We ran SevenNet-0 (machine-learned potential) on OsAc2KSe6 in Fm-3m, #225 (remark: without LO-TO splitting) and found that its highest zone-center phonon is 302 cm-1. When Cu6Ge in R-3m, #166 is calculated with MACE-MPA-0 (machine-learned potential) (remark: without LO-TO splitting), the highest zone-center phonon is 208 cm-1. When Ga2In2PSb3 in P3m1, #156 is calculated with DFT-PBEsol (remark: without LO-TO splitting), the highest zone-center phonon is 304 cm-1. When ScLaCd6 in P4/mmm, #123 is calculated with PET-OMAD-S (machine-learned potential) (remark: without LO-TO splitting), the highest zone-center phonon is 184 cm-1. We ran rVV10 on C4H10N2S4 in P2_1/c, #14 (at 6 GPa) (remark: without LO-TO splitting) and found that its highest zone-center phonon is 3279 cm-1. When CoMn3Ta2 in R-3m, #166 is calculated with SevenNet-0 (machine-learned potential) (remark: without LO-TO splitting), the highest zone-center phonon is 289 cm-1. When ZnHg2Cd2Se5 in I-4m2, #119 is calculated with DFT-PBEsol (remark: without LO-TO splitting), the highest zone-center phonon is 201 cm-1. When C10H10Br2N2 in P-1 is calculated with rVV10 (remark: without LO-TO splitting), the highest zone-center phonon is 3137 cm-1. When Cu2Ni7 in P-31m, #162 is calculated with DFT-PBEsol (remark: without LO-TO splitting), the highest zone-center phonon is 279 cm-1. We ran GFN1-xTB (tight binding) on Al5P2As2Sb in R3m (remark: without LO-TO splitting) and found that its highest zone-center phonon is 457 cm-1. We ran r2SCAN+D3(BJ) on C6H2B2Cl2O4 in P-1, #2 (at 2 GPa) (remark: without LO-TO splitting) and found that its highest zone-center phonon is 3279 cm-1. When Pd2Co4Fe2Mn in P3m1, #156 is calculated with PET-OMat-S (machine-learned potential) (remark: without LO-TO splitting), the highest zone-center phonon is 263 cm-1. We ran PET-MAD-S 1.6+D3(BJ) (machine-learned potential) on C4H10N2O4 in P2_12_12_1, #19 (at 4 GPa) (remark: without LO-TO splitting) and found that its highest zone-center phonon is 3588 cm-1. We ran EAM (force field) on Ti6PdPt in Pm-3 (remark: without LO-TO splitting) and found that its highest zone-center phonon is 410 cm-1. We ran DFT-PBEsol on Ag6LaSi2 in P4/mmm, #123 (remark: without LO-TO splitting) and found that its highest zone-center phonon is 412 cm-1. We ran DFT-PBEsol on AlCu2Ca in R-3m, #166 (remark: without LO-TO splitting) and found that its highest zone-center phonon is 342 cm-1.